Within r2SCAN, trigonal I1 Na1 O6 Pd1(11-20) (P312) (t_film = 10.3 Å) is found to have a mean nearest-neighbour (NN) spacing of 1.923 Å, a height difference between the highest and lowest nuclei in the film of 9.982 Å and a shortest nearest-neighbor distance of 1.779 Å.

Within HSE06, substitutional Sb on the Lu site in monoclinic fergusonite LuNbO4 (x_Sb = 25%) is found to have a lattice parameter a of 6.962 Å, a b-axis lattice constant of 10.92 Å, a lattice constant c of 5.016 Å, a ⟨d_NN⟩ (dopant site, 8-fold coordination) of 2.419 Å and a change in average atomic volume of 1.687 %.

The Ag_Ru defect in tetragonal Ti-Ru-Co-Cu compound Ti6RuCo3Cu2 (P4mm) (1 in every 4 substituted) was studied in PBEsol, where its ΔE_sub equals 2.1 eV.

Within r2SCAN, the V_Ti× defect in cubic Ti-Mn-Rh-Sn compound TiMnRhSn (F-43m) (pure-element reservoirs, 32-atom supercell) (remark: doubtful: it includes the strain energy of another functional's geometry) is found to have a formation energy of 2.2 eV.

ZnTaNbN4 (Imma) was studied in r2SCAN (remark: doubtful: the cell and its end members may not have kept one structure), where its mixing energy relative to ZnTa2N4 and ZnNb2N4 in the Fd-3m structure equals 0.868 meV per atom.

When Ba2SiO4 (Pnma) is measured, the formation enthalpy is -2287.8 kJ/mol, or -3.3874 eV/atom (298 K). orthorhombic Ba2SiO4 (Pnma) was studied in HSE06 (remark: doubtful: it includes the strain energy of another functional's geometry), where its heat of formation equals -3.1 eV per atom.

Within PBEsol, rhombohedral Mg2HgZn2Se5 (magnesium mercury zinc selenide) (R3m) is found to have a hole conductivity effective mass (directional harmonic mean) of 0.240 mₑ.

RaB2SnO6 (R-3) was studied in r²SCAN+D3(BJ)-ATM, where its computed max. energy gap near E_F equals 4.416 eV and its computed energy of the lowest unoccupied state relative to the highest occupied state equals 4.416 eV.

The V_Se× defect (site 1 of 2) in trigonal Cd5 S2 Se4 Zn1 (P31m) (pure-element reservoirs, 36-atom supercell) was studied in HSE06 (remark: doubtful: it includes the strain energy of another functional's geometry), where its formation energy equals 3.1 eV.

Within HSE06, trigonal Ba2 H2 Se1(10-11) (P-3m1) (t_film = 10.4 Å) is found to have an electron affinity (EA) of 0.7 eV.

Experimentally, CaTl3 (Pm-3m) has a band gap of 0 eV (a metal, no gap). cubic Ca-Tl compound CaTl3 (Pm-3m) was studied in HISS, where its computed VBM–CBM gap equals 0.0 eV.

Within r2SCAN, the Al_In defect in orthorhombic Au-Ag-In compound Au8Ag3In2 (Cmmm) (1 in every 4 substituted) is found to have a lattice parameter a of 7.786 Å, a b-axis lattice constant of 16.75 Å, a lattice constant c of 3.934 Å, a ⟨d_NN⟩ (dopant site, 8-fold coordination) of 2.731 Å and a change in average atomic volume of -1.634 %.

rhombohedral Ba-Ni-Sn compound BaNiSn2(11-20) (R-3m) (t_film = 8.7 Å) was studied in r²SCAN+rVV10, where its surface energy per unit area equals 0.8 J/m^2.

cubic Pd-Pt-Cu compound Pd3PtCu4 (Im-3m) was studied in PBEsol, where its polycrystalline shear modulus in the Voigt-Reuss-Hill approximation equals 49.95 GPa, its aggregate Young's modulus Y (VRH) equals 138.1 GPa, its ω_max(Γ) of the simulation cell equals 245.7 1/cm, its mixing energy relative to PdCu and PtCu in the Pm-3m structure equals -8.366 meV per atom and its Poisson's ratio ν_H in the Hill approximation equals 0.382.

Within LDA, the Li_i× defect in cubic perovskite TlMnCl3 (30-atom supercell) (remark: doubtful) is found to have a cell spin magnetic moment of 0.374 Bohr magnetons and a max. atomic spin moment m_s of 4.383 Bohr magnetons.

orthorhombic O5 S1 Ta2 Zn1 (Amm2) (two solute atoms near each other) was studied in HSE06, where its minimum S–S separation equals 2.960 Å.